Simulation summary

Within optB88-vdW, substitutional calcium on the titanium site in 1T-TiSe<sub>2</sub> (1 out of 9) (remark: doubtful: it includes the strain energy of another functional's geometry) is found to have a substitutional energy of 0.65 eV.

chalcopyrite AgInSe2 (space group I-42d) was studied in WC, where its calculated band gap E<sub>g</sub> equals 0.00 eV. Experiment gives it a band gap of 1.2 eV (chalcopyrite, direct).

Within LDA, La<sub>3</sub>Fe<sub>2</sub>N<sub>3</sub>P<sub>2</sub> (space group #139) (remark: doubtful: it includes the strain energy of another functional's geometry) is found to have an enthalpy of formation of -1.43 eV per atom.

Within r2SCAN, the (100) surface of MgZn2SSe2 (space group I-4m2) (4.0 Å film) is found to have a surface energy σ of 0.40 J/m^2.

Within r2SCAN, substitutional aluminum on the zinc site in Ca<sub>2</sub>ZnSi<sub>2</sub>O<sub>7</sub> (space group #113) (1 out of 4) is found to have a calculated widest gap in the density of states around E<sub>F</sub> of 4.714 eV and a calculated HOMO-LUMO gap of 0.000 eV.

Within HISS, the (001) facet of Mg<sub>5</sub>ZnGa<sub>6</sub> (space group #71) (12.7 Å thick) (remark: doubtful) is found to have a WF of 3.89 eV.

ZrTi<sub>2</sub>GeO<sub>8</sub> (space group #8) was studied in LDA, where its calculated widest gap in the density of states around E<sub>F</sub> equals 2.453 eV and its calculated HOMO-LUMO gap equals 2.453 eV.

The (110) surface of Hf4MnFe3 (space group P4/mmm) (11.0 Å film) was studied in r2SCAN (remark: doubtful), where its surface energy σ equals 2.02 J/m^2.

Within HSE06, the (11-20) facet of SrGeF<sub>6</sub> (space group #166) (3.6 Å thick) is found to have an ionization energy of 10.72 eV.

Within SCAN+rVV10, a neutral aluminum vacancy defect (5-fold site) in SrPtAl<sub>6</sub> (space group #123) (vs. pure elements, 32 atoms/cell) (remark: doubtful: it includes the strain energy of another functional's geometry) is found to have a defect formation energy of 1.44 eV.

N substituting for C in Zr3AlC2 MAX phase (space group P63/mmc) (1 in 16) was studied in HSE06, where its DOS within ~0.4 eV of E<sub>F</sub> equals 0.215 states/eV per atom.

A nanosheet of Hf<sub>2</sub>PtS<sub>3</sub>Se<sub>3</sub> (space group #8) (2 ML) was studied in optB88-vdW, where its ionization energy equals 5.90 eV.

CdZnGe<sub>2</sub>As<sub>4</sub> (space group #82) was studied in LDA, where its volume equals 23.6 Å^3/atom.

Within HSE06, neutral antisite titanium on the cobalt sublattice in Ti<sub>2</sub>CrCo (space group #123) (supercell size: 32 atoms) is found to have a DOS within ~0.4 eV of E<sub>F</sub> of 0.630 states/eV per atom.

The (11-20) facet of MgZn<sub>2</sub>P<sub>2</sub> (space group #164) (3.9 Å thick) was studied in HSE06, where its calculated minimum direct energy gap equals 2.168 eV.

MgNiGa (space group #189) was studied in r2SCAN-L, where its DOS within ~0.4 eV of E<sub>F</sub> equals 0.495 states/eV per atom.

Within HSE06, a neutral zinc vacancy defect in Pd<sub>6</sub>ZnBi (space group #123) (supercell size: 32 atoms) is found to have a DOS within ~0.4 eV of E<sub>F</sub> of 0.549 states/eV per atom.

A neutral aluminum vacancy defect (site 1 of 3) in Ti<sub>2</sub>PdAl<sub>8</sub> (space group #123) (supercell size: 44 atoms) was studied in HSE06, where its DOS within ~0.4 eV of E<sub>F</sub> equals 0.353 states/eV per atom.

Within HSE06, Br substituting for P in zinc-blende AlP (space group F-43m) (6.25% Br) (remark: doubtful) is found to have a total spin moment per cell of 0.250 μB and a maximum site-projected spin moment of 0.007 μB.

Within LDA, a neutral sulfur vacancy defect (site 2 of 5) in Mo<sub>3</sub>VS<sub>5</sub>Se<sub>3</sub> (space group #156) (supercell size: 36 atoms) is found to have a DOS within ~0.4 eV of E<sub>F</sub> of 0.253 states/eV per atom, a spin polarization near E<sub>F</sub> of -6.17 %, a total spin moment per cell of 1.946 μB and a maximum site-projected spin moment of 0.733 μB.

Within rVV10, In substituting for Al in L12 TiAl3 (space group Pm-3m) (1 in 24) (remark: doubtful: it includes the strain energy of another functional's geometry) is found to have a substitutional energy of 1.06 eV.

Bi<sub>4</sub>SiGeO<sub>10</sub> (space group #8) was studied in PBEsol, where its lowest photon energy hν with α ≥ 10 μm⁻¹ equals 3.968 eV, its reflectivity at 589 nm equals 17.97 %, its refractive index at a wavelength of 589 nm equals 2.471, its k at 589 nm equals 0.000, its refractive index at a wavelength of 193 nm equals 2.479 and its k at 193 nm equals 1.482.

Ba<sub>2</sub>RhNi (space group #160) was studied in PBEsol, where its DOS within ~0.4 eV of E<sub>F</sub> equals 0.889 states/eV per atom, its spin polarization near E<sub>F</sub> equals 2.22 % and its maximum site-projected spin moment equals 0.052 μB.

A thin (101)-oriented layer of Sc<sub>3</sub>Ru<sub>2</sub>Pt (thickness ≈ 12 Å, indexed as {310} in the underlying cubic cell, Fe substituted for the outermost Ru) was studied in PBEsol, where its calculated band gap E<sub>g</sub> equals 0.00 eV.

Substitutional gallium on the nickel site in MnPdNiAu (space group #119) (1 out of 8) was studied in PBEsol (remark: doubtful: a reported test of magnetic order or of stability may not show what is said of it), where its total spin moment per cell equals 0.070 μB.

The (010) surface of InAl2Sb3 (space group Imm2) (6.7 Å film) was studied in TPSS (remark: doubtful: the gap is so narrow that the bands may be crossed or inverted), where its calculated band gap E<sub>g</sub> equals 0.04 eV.

Within HSE06, substitutional iron on the vanadium site (site 2 of 2) in NbV<sub>4</sub>B<sub>6</sub> (space group #65) (1 out of 16) is found to have a DOS within ~0.4 eV of E<sub>F</sub> of 0.258 states/eV per atom, a spin polarization near E<sub>F</sub> of -0.64 %, a total spin moment per cell of 3.528 μB and a maximum site-projected spin moment of 3.034 μB.

Within HSE06, Sc<sub>3</sub>CoIn<sub>2</sub> (space group #123) is found to have a calculated band gap E<sub>g</sub> of 0.00 eV.

YHfCu4 (space group P4/mmm) was studied in r2SCAN, where its a equals 3.348 Å, its lattice parameter c equals 8.606 Å, its volumetric mass density equals 8.976 g/cm3, its ⟨d<sub>NN</sub>⟩ equals 2.679 Å and its shortest interatomic distance equals 2.623 Å.

Within PBEsol, SrMnSn (space group P4/nmm) is found to have a maximum site-projected spin moment of 3.756 μB.

Within HSE06, neutral antisite carbon on the boron sublattice in RbBC<sub>4</sub>N<sub>4</sub> (space group #88) (supercell size: 40 atoms) is found to have a calculated widest gap in the density of states around E<sub>F</sub> of 5.482 eV, a calculated HOMO-LUMO gap of 1.416 eV, a total spin moment per cell of 1 μB and a maximum site-projected spin moment of 0.072 μB.

Substitutional iridium on the silicon site in β-cristobalite SiO<sub>2</sub> (space group #122) (1 out of 16) was studied in HISS, where its calculated HOMO-LUMO gap equals 3.779 eV, its total spin moment per cell equals 3 μB and its maximum site-projected spin moment equals 1.578 μB.